Simulation summary

Si, complex formed by an O interstitial and substitutional N (O_i–N_Si), charge 0, spin 1/2, about C1 symmetry, nucleus: Si with 4 Si at 2.35 to 2.36 Å, 3.73 Å from the atom with the most spin; r2SCAN on HSE06 geometries (remark: the isotropic part lacks core polarization); Si-29 contact hyperfine constant: -34.6 MHz; ²⁹Si dipolar hyperfine coupling T (A∥ = a_iso + 2T): -3.99 MHz